First-principles data

DFT (PBEsol) predicts that the neutral V_Ge defect (site 1 of 2) in GeSi2N4 (space group Pm) (28-atom simulation cell) has a mean outward relaxation of the nearest neighbours around the defect of 0.013 Å and a maximum displacement of a host atom from its unrelaxed position of 0.180 Å.
r2SCAN meta-GGA predicts that the neutral V_C defect in calcite (CaCO3) (30-atom simulation cell) has a mean outward relaxation of the nearest neighbours around the defect of -0.457 Å and a maximum displacement of a host atom from its unrelaxed position of 1.048 Å.
r2SCAN meta-GGA predicts that the neutral V_Ni defect in MgAgAs-type LuNiSb (24-atom simulation cell) has a mean outward relaxation of the nearest neighbours around the defect of -0.035 Å and a maximum displacement of a host atom from its unrelaxed position of 0.129 Å.
r2SCAN meta-GGA gives the neutral V_N defect in Al3InN4 (aluminum indium nitride) (space group P-43m) (32-atom simulation cell) a mean outward relaxation of the nearest neighbours around the defect of -0.001 Å and a maximum displacement of a host atom from its unrelaxed position of 0.445 Å.
r2SCAN meta-GGA predicts that a neutral Hf vacancy (site 1 of 2) in Hf4ZrN5 (space group C2/m) (30-atom cell) has a mean outward relaxation of the nearest neighbours around the defect of 0.114 Å and a maximum displacement of a host atom from its unrelaxed position of 0.135 Å.
DFT (PBEsol) gives the neutral V_Co defect (next to 6 Co and 8 Fe) in Fe-Co-Ga compound Fe2Co3Ga (space group P4/mmm) (24-atom simulation cell) a mean outward relaxation of the nearest neighbours around the defect of -0.033 Å and a maximum displacement of a host atom from its unrelaxed position of 0.066 Å.
rev-vdW-DF2 gives a neutral Mo-on-Se antisite (site 2 of 3) in WMo3Se3Te5 (space group P3m1) (36-atom cell) a mean outward relaxation of the nearest neighbours around the defect of -0.085 Å and a maximum displacement of a host atom from its unrelaxed position of 0.113 Å.
DFT (PBE) gives the neutral As_Al defect (next to 2 As and 2 Sb) in Al3As2Sb (space group Cm) (30-atom simulation cell) a mean outward relaxation of the nearest neighbours around the defect of 0.120 Å and a maximum displacement of a host atom from its unrelaxed position of 0.184 Å.
r2SCAN meta-GGA predicts that a neutral Ti vacancy in TiTa2NbC4 (space group R3m) (32-atom cell) has a mean outward relaxation of the nearest neighbours around the defect of 0.066 Å and a maximum displacement of a host atom from its unrelaxed position of 0.078 Å.
DFT (PBEsol) predicts that the neutral V_Be defect (site 4 of 5) in Be5O4S (space group R3m) (40-atom simulation cell) has a mean outward relaxation of the nearest neighbours around the defect of 0.136 Å and a maximum displacement of a host atom from its unrelaxed position of 0.235 Å.
DFT (PBE) gives the neutral V_C defect in tetragonal SrC2 (24-atom simulation cell) a mean outward relaxation of the nearest neighbours around the defect of -0.333 Å and a maximum displacement of a host atom from its unrelaxed position of 0.333 Å.
DFT (PBE) gives a neutral O vacancy (next to 2 Sc) in ScPb2NbO6 (space group Amm2) (30-atom cell) a mean outward relaxation of the nearest neighbours around the defect of 0.149 Å and a maximum displacement of a host atom from its unrelaxed position of 0.197 Å.
r2SCAN+D3(BJ) gives the neutral V_Sc defect (next to 6 Se) in Sc2Sb4Se6Te3 (space group P1) (30-atom simulation cell) a mean outward relaxation of the nearest neighbours around the defect of 0.177 Å and a maximum displacement of a host atom from its unrelaxed position of 0.665 Å.
DFT (PBE) gives the neutral V_Hf defect in HfSnO4 (hafnium tin oxide) (space group F-43m) (24-atom simulation cell) a mean outward relaxation of the nearest neighbours around the defect of -0.130 Å and a maximum displacement of a host atom from its unrelaxed position of 0.130 Å.
DFT (PBE) gives a neutral Si vacancy (next to 4 C) in Sn2Si3C4Ge (space group P3m1) (40-atom cell) a mean outward relaxation of the nearest neighbours around the defect of 0.270 Å and a maximum displacement of a host atom from its unrelaxed position of 0.339 Å.
DFT (PBEsol) gives a neutral B vacancy in calcite-type FeBO3 (space group R-3c) (40-atom cell) a mean outward relaxation of the nearest neighbours around the defect of 0.250 Å and a maximum displacement of a host atom from its unrelaxed position of 0.290 Å.
DFT (PBE) gives the neutral V_N defect (site 1 of 4) in Sc4AlInN6 (scandium aluminum indium nitride) (space group Cmmm) (24-atom simulation cell) a mean outward relaxation of the nearest neighbours around the defect of 0.041 Å and a maximum displacement of a host atom from its unrelaxed position of 0.277 Å.
DFT (PBEsol) predicts that the neutral V_Pd defect in PdNiGe (palladium nickel germanide) (space group P4/nmm) (24-atom simulation cell) has a mean outward relaxation of the nearest neighbours around the defect of -0.016 Å and a maximum displacement of a host atom from its unrelaxed position of 0.099 Å.
DFT (PBE) predicts that the neutral Zr_Hf defect (site 1 of 2) in Hf3ZrO8 (hafnium zirconium oxide) (space group I-42m) (24-atom simulation cell) has a mean outward relaxation of the nearest neighbours around the defect of 0.015 Å and a maximum displacement of a host atom from its unrelaxed position of 0.016 Å.
r2SCAN meta-GGA predicts that the neutral V_Mg defect in MgO (magnesium oxide) (space group Fm-3m) (32-atom simulation cell) has a mean outward relaxation of the nearest neighbours around the defect of 0.096 Å and a maximum displacement of a host atom from its unrelaxed position of 0.096 Å.
DFT (PBEsol) predicts that the neutral V_O defect (next to 2 Hf and 1 Sn) in SnHf2SiO8 (space group Immm) (36-atom simulation cell) has a mean outward relaxation of the nearest neighbours around the defect of -0.057 Å and a maximum displacement of a host atom from its unrelaxed position of 0.477 Å.
DFT-LDA gives the neutral V_Mg defect (site 1 of 2) in Mg2ZnO3 (magnesium zinc oxide) (space group P-3m1) (48-atom simulation cell) a mean outward relaxation of the nearest neighbours around the defect of 0.131 Å and a maximum displacement of a host atom from its unrelaxed position of 0.170 Å.
DFT (PBEsol) predicts that the neutral Ge_Si defect (site 5 of 7) in Ge2Si7C (space group Cm) (30-atom simulation cell) has a mean outward relaxation of the nearest neighbours around the defect of 0.092 Å and a maximum displacement of a host atom from its unrelaxed position of 0.117 Å.
DFT (PBE) predicts that the neutral As_P defect (next to 4 Al) in GaAl4P3As2 (space group Cm) (30-atom simulation cell) has a mean outward relaxation of the nearest neighbours around the defect of 0.066 Å and a maximum displacement of a host atom from its unrelaxed position of 0.071 Å.